Calculated properties

Q: What does MACE-MPA-0 (machine-learned potential) give for rhombohedral ordered Al₁.₅Ga₀.₅S₃ [R3, #146] (+2.25% uniaxial strain along [0001], other dimensions held)?
A: The energy relative to the unstrained cell is 4.496 meV/atom and the uniaxial stress, positive in tension is 3.532 GPa.

Q: What does SevenNet-l3i5 (machine-learned potential) give for MgCdSn2O6 [R3] (+2% biaxial strain in the (0001) plane, other dimensions held)?
A: The energy relative to the unstrained cell is 11.33 meV/atom and the mean in-plane stress, positive in tension is 6.868 GPa.

Task: estimate the GGA-PBEsol result for SiGe [R3m] (+0.5% biaxial strain in the (0001) plane).
Answer: energy relative to the unstrained cell 0.634 meV/atom and mean in-plane stress, positive in tension 0.946 GPa

Q: What does MACE-MPA-0 (machine-learned potential) give for D0a MoNi₃ (+1.5% shear strain between [010] and [001])?
A: The energy relative to the unstrained cell is 0.898 meV/atom and the shear stress is 1.602 GPa.